We ran RPBE//rev-vdW-DF2 on O$_2$ adsorbed on the Ir (100) facet (remark: the same calculation in rev-vdW-DF2 missed its lab check) and found that its adsorption energy, with more negative values meaning stronger binding is -1.32 eV and its formation energy relative to H$_2$O(g) and H$_2$(g) is 3.40 eV.

We ran DD-r²SCAN on Ca on Hf's site next to interstitial H in monoclinic HfO2 (P21/c) (in its lowest form at each charge) (remark: not checked against measurements) and found that its lowest principal value of the elastic dipole tensor for q = -1, E$_F$ = E$_{VBM}$ (positive = expansive) is 6.6 eV, its middle eigenvalue of the elastic dipole tensor, charge state -1, E$_F$ at the valence band maximum (positive for lattice expansion) is 8.8 eV and its largest principal elastic dipole component, q = -1, Fermi level referenced to and set at the VBM (positive sign for lattice dilation) is 17.9 eV.